Computed values

Q: What does DFT (r2SCAN) give for MnVCo₆Al₄ (I4/mmm, no. 139) (remark: doubtful)?
A: The formation enthalpy is -0.44 eV/atom.

Q: What does AM05 give for GaAl₃AsSb₃ (R3m, no. 160) (remark: doubtful: it includes the strain energy of another functional's geometry)?
A: The formation enthalpy is -0.15 eV/atom.

Q: What does DFT (r2SCAN) give for FePt₂ (Immm, no. 71)?
A: The average volume per atom is 14.5 Å3/atom.

Task: estimate the hybrid DFT (HSE06) result for SnTiSiGeO7 (P1) (on the lattice of SnHfSiGeO7).
Answer: calculated direct gap Eg,dir 2.899 eV

Q: What does DFT (LDA) give for Sc5YN6 (P-3m1)?
A: The density of states N(E) averaged over approximately EF ± 0.4 eV is 0.043 states/eV per atom.

Task: estimate the RPA@r2SCAN result for Ag₂CuAsO₄ (P1, no. 1) (remark: doubtful: it includes the strain energy of another functional's geometry).
Answer: formation enthalpy -0.81 eV/atom

Task: estimate the optB88-vdW result for SnGeTiO₆ (P312, no. 149) (at the lattice parameters of SnGeSiO₆).
Answer: calculated energy gap 2.73 eV

Task: estimate the DFT (PBEsol) result for LaYPtCu (Amm2, no. 38) (at the lattice parameters of LaYPtPd).
Answer: electron-phonon interaction constant lambda 0.478 and electronic mean free path ℓ at room temperature 4.367 nm

Task: estimate the DFT (PBEsol) result for WC-type ZrSe.
Answer: density of states N(E) averaged over approximately EF ± 0.4 eV 0.201 states/eV per atom

Task: estimate the DFT (PBEsol) result for Ga2Al2BP5 (R3m) (+0.5% biaxial strain in the (10-10) plane) (remark: doubtful).
Answer: static k value 11.5

Q: What does DFT (PBEsol) give for SrCaZn₂Cl₈ (I-4, no. 82) (+3.6% [001]/[110] shear strain)?
A: The E_strain is 1.240 meV/atom and the shearing stress (τ) is 0.465 GPa.

Task: estimate the HSE06+D3(BJ) result for Hf₃S₂Se₂Te₂ (P3m1, no. 156) (under biaxial strain of -2.25% in the (0001) plane, other dimensions fixed).
Answer: density of states N(E) averaged over approximately EF ± 0.2 eV 0.172 states/eV per atom, E_strain 10.98 meV/atom and average of the two in-plane principal stresses (tension taken as positive) -3.173 GPa

Task: estimate the hybrid DFT (HSE06) result for LaInF₄ (C2/c, no. 15) (remark: without LO-TO splitting).
Answer: highest Γ-point phonon frequency 493 cm^-1

Q: What does DFT (r2SCAN) give for BaPt₂In₂ (I4/mmm, no. 139)?
A: The c-axis resistivity–mean free path product is 19.36 10⁻¹⁶ Ω m².

Q: What does HSE06+D3(BJ) give for ZrTe2 (P63mc) (on the lattice of TiTe2)?
A: The density of states N(E) averaged over approximately EF ± 0.2 eV is 0.306 states/eV per atom.

Task: estimate the DFT (r2SCAN) result for PbZn3SSe3 (Pmm2) (remark: without LO-TO splitting).
Answer: highest Γ-point phonon frequency 283 cm^-1